DFT results

MoTe3S8 (R-3m) by rev-vdW-DF2 (remark: doubtful: it includes the strain energy of another functional's geometry) => ΔH_mix relative to TeS₂ (R3̄m) and MoS₂ (R3̄m) 53.29 meV per atom
Mo3TeS8 (R-3m) by vdW-DF-cx (remark: doubtful: it includes the strain energy of another functional's geometry) => ΔH_mix relative to TeS₂ (R3̄m) and MoS₂ (R3̄m) 196.9 meV per atom